Computed values

orthorhombic GaPtZr in Pnma, no. 62, (210) slab by r2SCAN meta-GGA -> γ_surf 1.59 J m⁻²
A15 OsMo₃, (110) slab by r2SCAN+rVV10 -> γ_surf 3.57 J m⁻²
rhombohedral CoSi₁₅N₃₂ in R-3, no. 148, (3-2-12) slab by r2SCAN meta-GGA -> γ_surf 3.21 J m⁻²
chalcopyrite SnMgAs₂, (001) slab by r2SCAN meta-GGA -> γ_surf 0.75 J m⁻²
orthorhombic Sn₇TiO₁₆ in Immm, no. 71, (100) slab by r2SCAN meta-GGA -> γ_surf 1.25 J m⁻²
trigonal Mo₃W₂Ta₄ in P-3m1, no. 164, (01-12) slab by r2SCAN meta-GGA -> γ_surf 3.21 J m⁻²
tetragonal Zn₅TeSe₄ in I-4, no. 82, (120) slab by DFT-LDA -> γ_surf 0.49 J m⁻²
orthorhombic CaSbS₂Br in Pnma, no. 62, (100) slab by r2SCAN+rVV10 -> γ_surf 0.36 J m⁻²
tetragonal Al₁₁InSr₈O₂₄Se₂ in P-4, no. 81, (110) slab by r2SCAN meta-GGA (remark: may be polar) -> γ_surf 1.30 J m⁻²
tetragonal Ga₂Ta₃ in P4/mbm, no. 127, (100) slab by r2SCAN meta-GGA -> γ_surf 2.61 J m⁻²
tetragonal Ni₄Si in I4/m, no. 87, (231) slab, non-spin-polarized by r2SCAN meta-GGA -> γ_surf 2.23 J m⁻²
orthorhombic Bi₃Sc₄Te in Cmmm, no. 65, (201) slab by DFT (PBEsol) -> γ_surf 0.50 J m⁻²
Fe6SiB2 in Immm, (101) surface by r2SCAN meta-GGA -> γ_surf 2.43 J m⁻²
D019 PtCo₃ in P6₃/mmc, no. 194, (10-11) slab by r2SCAN meta-GGA -> γ_surf 2.36 J m⁻²
triclinic InLa₉Te₁₄ in P1, no. 1, (102) slab by r2SCAN+rVV10 -> γ_surf 0.48 J m⁻²
Co16InSi15 in Fm-3m, (111) surface by r2SCAN meta-GGA -> γ_surf 1.32 J m⁻²
Rb6SBr4 in R-3c, (21-31) surface by r2SCAN+rVV10 -> γ_surf 0.22 J m⁻²
hexagonal Bi₂GaLa in P6/mmm, no. 191, (20-21) slab by r2SCAN+rVV10 -> γ_surf 0.84 J m⁻²
Bi2GeTe4 in R3m, (10-17) surface by r2SCAN+rVV10 (remark: may be polar) -> γ_surf 0.43 J m⁻²
cubic V₆GeSi in Pm-3, no. 200, (211) slab by r2SCAN meta-GGA -> γ_surf 2.37 J m⁻²
La3Mn2Sb3O14 in R-3m, (01-12) surface by r2SCAN meta-GGA -> γ_surf 1.15 J m⁻²
orthorhombic Pt₃La₂Si in Pmm2, no. 25, (101) slab by r2SCAN meta-GGA -> γ_surf 1.18 J m⁻²
orthorhombic Ga₂₀ScLa₁₁O₄₈ in F222, no. 22, (010) slab by r2SCAN meta-GGA -> γ_surf 1.35 J m⁻²
hexagonal PdLi in P-6m2, no. 187, (0001) slab by r2SCAN meta-GGA -> γ_surf 0.99 J m⁻²